rev-vdW-DF2//r2SCAN+rVV10 gives the etch step (*O)(*Si)(*SiH)SiF + HF(g) + H2O(g) → (*O)(*SiH)SiF2 + *SiH + H2O(g) (HF breaking the Si-Si back bond, with H2O as the proton's relay; O inserted in one of its back bonds) on H-terminated Si(100)-(2×1) (one H per dimer atom) (simulation cell of 1.18 nm²) (remark: r2SCAN+rVV10 missed its lab check on barriers; a higher saddle may lie on the way; the saddle covers only a later part of the step; the saddle covers only part of the step) an E_a,rev (from adsorbed products) of 1.75 eV.
HSE06-D3(BJ)//r2SCAN+rVV10 gives the etch step (*O)3Si(CF3) + HF(g) + H2O(g) → (*O)2SiF(CF3) + *OH + H2O(g) (HF breaking the Si-O back bond, with H2O as the proton's relay) on α-cristobalite SiO2(101) at a single-silanol coverage of 4.9 groups/nm² (simulation cell of 1.63 nm²) (remark: r2SCAN+rVV10 missed its lab check on barriers; a lower path may exist; the product is barely a minimum; the saddle may be that of another motion) an E_a,rev (from adsorbed products) of 0.02 eV.